Calculated properties

Q: What does DD-PBE0 on HSE06 geometries give for Feᵢ in zinc-blende gallium arsenide (charge +1, spin 3/2, about C3v symmetry)?
A: The N↑ − N↓ summed over all As atoms is 0.12 electrons, the N↑ − N↓ summed over all Fe atoms is 2.79 electrons and the N↑ − N↓ summed over all Ga atoms is 0.08 electrons.